Simulation summary

* amorphous Al2SiO5, reaction Si-O + H2 → Si-H + H-O of one molecule with one Si-O bond, at one 1.61 Å bond picked for a low product, with the attacked Si bonded to 4 O, and the leaving O to 1 Si and 1 Al at an angle of 113° to the bond, before the molecule comes: r²SCAN+rVV10 (remark: a learned potential made the glass) net Bader charge of the silicon atom under attack 3.22 e, atoms-in-molecules (AIM) net charge of the leaving oxygen -1.62 e
* gallium nitride, Mn–O complex (MnGa–ON), lowest formation energy configuration for each q: DD-r²SCAN (remark: not checked against measurements) relaxation volume in charge state 0 4.0 Å3, slope of the defect formation energy versus biaxial strain in the (001) plane (tensile positive) for charge state 0 -89 meV/%, strain sensitivity of the defect formation energy under [100] uniaxial tensile stress, signed minimum over orientations (q = 0) -32 meV/%, dE_f/dε for uniaxial stress ∥ [100] (ε > 0 in tension, q = 0, max. over orientations) -25 meV/%
* protonolysis reaction NbH2F3(g) + H2(g) → NbH3F2(g) + HF(g): PW6B95-D3(BJ)//ωB97X-D3(BJ) (remark: the same calculation in ωB97M-V missed its lab check on activation energies) enthalpic barrier at 298 K from infinitely separated reactants along the singlet reaction path 121.9 kJ mol⁻¹
* α-Al2O3(0001) hydroxylated to 15.3 bridging OH/nm², reaction O-TiCl3* + H2O → O-TiCl2(OH)* + HCl (co-reactant's ligand exchange; following O-H* + TiCl4 → O-TiCl3* + HCl; the grafted Ti is bonded to one O and two OH of the surface), 1.37 nm² supercell: transition-state theory on RPBE//r²SCAN+rVV10 (remark: r2SCAN+rVV10 missed its lab check on barriers) log10 of the rate constant (s⁻¹) for reaction from the adsorbed state at 300 °C 4.4, log10 of the rate constant (s⁻¹) for reaction from the adsorbed state at 400 °C 5.5
* Hf(cyclo[CCHCHCHCH])Cp adsorbed on Hf/N-terminated HfN(100): optB88-vdW//rev-vdW-DF2 (remark: the same calculation in rev-vdW-DF2 missed its lab check) formation energy w.r.t. Hf(s) + CH4(g) + H2(g) 8.46 eV
* reaction Sn(CH3)2(OH)-OSn(OH)2CH3 + HF (aqueous Sn–O cleavage, tin-oxo resist cluster model), 3 additional explicit H₂O, etchant at 1 mol L⁻¹, path starting with binding of the new group at the metal center: PBE0-D3(BJ)/SMD//B3LYP-D4 (remark: this method missed its lab check; the metal has fewer neighbors than in many solids, so may react far more easily than its film; the metal may hold too few waters; ωB97M-V's barriers on metals are below measured ones; forms with a further bridge, which can be much lower, were left out) Δ‡G at 25 °C (greatest increase from the reactants or any preceding local minimum) 30.0 kJ mol⁻¹, log10 of the reaction rate per bond in 1/s from the Eyring equation at 25 °C with 1 M etchant 7.5
* TiN(001)/a-Al2O3/TiN(001) stack with 5.2 extra O atoms per nm², Ti atom (bonded to 5 N at 1.93 to 2.14 Å; 2.3 Å from the defect's centre; 0.3 Å into the electrode from the electrode's outer plane) at an O vacancy (2.1 Å into the amorphous Al2O3 from the electrode's outer plane) in a stack: PBEsol ΔSCF on r²SCAN geometries (remark: atoms' shifts narrowly missed their lab check; one small model of the interface; the stack has a lower, rebuilt form) Ti 2p3/2 XPS peak position in binding energy (EF = 0, calibrated to one measured peak) 455.68 eV, Ti 2p BE shift vs. the mean BE inside the defect-free electrode 0.19 eV, Ti 2p initial-state shift with respect to the average binding energy in the electrode interior of the defect-free stack 0.12 eV, final-state contribution to the Ti 2p core-level shift relative to the mean line inside the electrode without the defect 0.07 eV
* one F atom replacing one O atom in amorphous Ga-Zn oxide (Ga:Zn atomic ratio 1:2), O site originally coordinated by Ga (1.77 Å) and two Zn (1.90 and 1.96 Å): DD-PBE0 (remark: a learned potential made the glass; not checked against measurements; one site in one model) Fermi level, counted upwards from the conduction band minimum, at which the ion takes two electrons and parts into a neutral O vacancy and a distant ion (charge +1) -0.55 eV
* (111) surface of CoSi2, terminated by a Si-Co-Si trilayer and initially bare, after adsorbing 8.2 O per square nanometre, 1.10 nm² surface cell: r²SCAN+rVV10 (remark: a rebuilt layer, which a real surface needn't reach) mean Bader charge of added O bonded to 2 Si -1.67 e, mean length of the O-Si bonds formed by added O with Si coordination number 2 1.656 Å
* CH3CH2CHCH2* → CH3CHCHCH2* + H* on Rh(100): r²SCAN+rVV10//rev-vdW-DF2 (remark: the same calculation in rev-vdW-DF2 missed its lab check) Ea from the adsorbed reactant 0.14 eV, saddle-point energy with respect to the gaseous reactant -1.69 eV
* Ge–Si bond cleavage in GeH2F-SiH3 (a cluster model of SiGe) by HF2⁻ in aqueous solution, 3 extra explicit H2O, [etchant] = 1 M, associative pathway: r²SCAN-D4/SMD//B3LYP-D4 (remark: this method missed its lab check; no saddle was found, so a constrained structure stands in for it) ΔG_TS1 referenced to the separate reactants (Ge–F bond making and H transfer, T = 25 °C) 29.2 kJ mol⁻¹, relative free energy of TS2 at 25 °C (Ge-Si cleavage, separated reactants taken as zero) 146.5 kJ mol⁻¹
* SiO2 on Si(001), O atom (bonded to 2 Si at 1.60 to 1.66 Å with an angle of 136°; 3.4 Å from the defect's centre; 0.6 Å into the Si from the interface) at a Si dangling bond (backed by three Si, a model of the Pb1 centre) with As in place of the Si (charge 0; 0.5 Å into the Si from the interface) in a stack: PBEsol ΔSCF on HSE06 geometries (remark: atoms' shifts narrowly missed their lab check; one small model of the interface; includes this model's interface dipole) EB − ⟨EB⟩ for O 1s (average taken inside the amorphous SiO2 without the defect) -1.44 eV, ΔE_init(O 1s) relative to the mean binding energy inside defect-free a-SiO2 -0.11 eV, O 1s CLS, screening part (ref. mean line inside defect-free a-SiO2) -1.33 eV